First-principles data

1. PdPt9 (space group P4/m, no. 83), (111) surface: r²SCAN work function 5.4 eV